Computed values

We ran ωB97M(2)//PBE0-D3(BJ) on the gas-phase reaction ScCl2(OiPr) → ScCl2 + OiPr (remark: not checked against measurements) and found that its bond dissociation enthalpy (BDE) at 298 K is 501.2 kJ mol⁻¹.
When gaseous FeMe2⁻ (quartet, anion of: dimethyliron) is calculated with ωB97X-D3(BJ), the zero-point energy is 1.803 eV.
We ran r2SCAN on r2SCAN+rVV10 geometries on a surface Hf atom (bonded to 6 O, and to 2 O of the adsorbate; 1.6 Å below the adsorbate-free surface's top heavy atom) beside the adsorbed product of the step O-Hf(NEtMe)3* + O3 → O-Hf(NEtMe)2(NMeCHMe-OOOH)* (earlier: Hf(NEtMe)4 binds at O-H and loses NEtMe as HNEtMe) on hydroxylated monoclinic HfO2(-111), with 2.3 terminal OH and 2.3 bridging OH per nm² (coverage 0.76 per nm²) (remark: the product may have lower forms) and found that its ground-state Bader charge of Hf is 2.67 e and its final-state partial charge on Hf from Bader analysis, including the charge of the core hole is 2.81 e.
We ran transition-state theory on r2SCAN+rVV10 on butanal adsorbed on amorphous TiO₂ with 4.1 OH/nm² (1.46 nm² periodic slab, gas held at 10 Pa) (remark: not checked against measurements; one patch of a glass that a learned potential made) and found that its lg θeq for molecular adsorption at 250 °C, with no reactions considered is -2.7.
When the gas-phase reaction GeH3Me → GeH3 + Me is calculated with PBE0-D3(BJ), the R(Ge-C_LG) in the reactant, LG = leaving group is 1.946 angstrom, the summed Wiberg-Mayer bond order to the departing ligand is 0.96, the relaxed bond stiffness (inverse compliance) of the bond being cleaved is 263 N/m, the QTAIM charge of the leaving ligand in the reactant is -0.35 e and the De (frozen fragment geometries) is 372 kJ mol⁻¹.
We ran scalar-relativistic ωB97M-V on an isolated Si⁰–Ru⁰ atom pair (lowest electronic state found, head-on collision, vs. center-of-mass energy) (remark: not checked against measurements) and found that its minimum internuclear distance at a collision energy of 1000 eV is 0.525 angstrom and its minimum internuclear distance at a collision energy of 3000 eV is 0.3549 angstrom.
When the aqueous half-reaction [Sn(HPO4)(OH)4(H2O)]²⁻ + 2 H⁺ + 2 e⁻ ⇌ [Sn(HPO4)(OH)2]²⁻ + 3 H2O (ligand, in any protonation state: phosphate) is calculated with DLPNO-CCSD(T)/CBS//B3LYP-D4 plus ωB97M-V/SMD solvation with no outer waters (remark: the same calculation in ωB97M-V/SMD missed its lab check; the method's mean absolute error on like measurements is 0.29 V), the E°_red (vs. SHE) is 0.16 V.
We ran ωB97M-V//ωB97X-D3(BJ) on gaseous Nb(OH)3⁻ (doublet, anion of: trihydroxoniobium) and found that its electronic energy of the quartet relative to the doublet is 0.16 eV.
We ran r2SCAN+rVV10 on tetragonal (P42/nmc) ZrO2 (clamped to the polar phase's (011) plane at -3% biaxial strain, in its own lowest orientation) (remark: not checked against measurements) and found that its minimum pseudocubic lattice parameter is 5.070 angstrom, its pseudocubic lattice parameter bpc, with apc ≤ bpc ≤ cpc is 5.113 angstrom and its longest cell edge in the pseudocubic setting is 5.198 angstrom.
When an isolated Kr⁰–Hg⁰ atom pair (lowest-energy electronic solution found, vs. two non-interacting atoms) is calculated with scalar-relativistic ωB97M-V (remark: not checked against measurements), the interatomic potential at 0.35 Å is 9832.1 eV, the interatomic potential at 0.4 Å is 6790.3 eV, the interatomic potential at 0.45 Å is 4787.5 eV, the interatomic potential at 0.5 Å is 3406.4 eV, the interatomic potential at 0.6 Å is 1831.6 eV and the interatomic potential at 0.7 Å is 1068.5 eV.
We ran rev-vdW-DF2//r2SCAN+rVV10 on the reaction Hf(NMe2)4 → C8H23HfN4* + H* (by C-H scission; Hf(NMe2)4 = tetrakis(dimethylamido)hafnium) at a full inhibitor layer of butylphosphonic acid (bound by BuPO3H2 → PC4H10O3* + ½ H2; 5.4 per nm²), less one molecule per cell, on clean copper (111) surface (slab cell with a surface area of 1.48 nm²) (remark: not checked against measurements; a surface atom is drawn up, over an unknown barrier; from a constrained structure, not a true saddle; the inhibitors move aside, over an unknown barrier; the reference layer relaxed to a lower form) and found that its transition-state energy relative to the separated reactants is 2.72 eV and its ΔE‡ (from the adsorbed state) is 3.18 eV.
We ran transition-state theory on ωB97M-V//r2SCAN+rVV10 on MoO2Cl2 adsorbed on a full inhibitor layer of butyltrihydroxysilane (bound by Si(nBu)(OH)3 + OH* → SiC4H11O3* + H2O; 3.6 per nm²), less one molecule per cell, on amorphous Al₂O₃ with 7.2 OH/nm² (1.11 nm² periodic slab, gas held at 10 Pa) (remark: not checked against measurements; one patch of a glass that a learned potential made; the reference layer relaxed to a lower form; the slab has a lower form; with estimated vibrations) and found that its lg θeq for molecular adsorption at 400 °C, with no reactions considered is -7.2.
When the reaction SiClF3* → SiF3* + Cl* on Si-terminated MnP-type RhSi(011) (axes b < a < c) is calculated with optB88-vdW//rev-vdW-DF2 (remark: the same calculation in rev-vdW-DF2 missed its lab check), the ETS − EIS, with the adsorbed reactant as initial state is 0.73 eV and the ETS − E(gas-phase reactant) is 0.33 eV.
When the surface reaction CH₃C(ads) → CH₃(ads) + C(ads) on aluminum-terminated γ-TiAl(110) is calculated with harmonic transition-state theory on r2SCAN+rVV10//rev-vdW-DF2 (remark: the same calculation in rev-vdW-DF2 missed its lab check on barriers; the slab's lower magnetic state isn't used), the lg(k_fwd/s⁻¹) at 200 °C is -1.9, the lg(k_fwd/s⁻¹) at 300 °C is 0.7 and the lg(k_fwd/s⁻¹) at 400 °C is 2.5.
We ran scalar-relativistic r2SCAN on an isolated Rh⁰–Ba⁰ atom pair (lowest-energy electronic solution found) and found that its HOMO energy at 0.8 Å is -2.75 eV, its HOMO energy at 0.9 Å is -2.33 eV, its HOMO energy at 1 Å is -2.61 eV, its HOMO energy at 1.1 Å is -2.70 eV, its HOMO energy at 1.2 Å is -2.71 eV and its HOMO energy at 1.3 Å is -2.68 eV.
When the gas-phase dissociation SiF3(OMe)⁻ → SiF2(OMe)⁻ + F is calculated with ωB97M-V//ωB97X-D3(BJ) (remark: not checked against measurements; the ion is at best metastable), the 0 K dissociation energy is 4.11 eV.